Computed values

Crystal	Space group	Theory	Volume [Å³ per atom]
ScP2 (scandium phosphide)	P6/mmm	HSE06	16.6
MgCo2B2 (magnesium cobalt boride)	I4/mmm	r2SCAN+rVV10	9.6
Pd4Ge (palladium germanide)	P2/m	MACE-MPA-0 (machine-learned potential)	16.3
ordered Hf0.75Zr1.25Al	Cm	HISS	20.9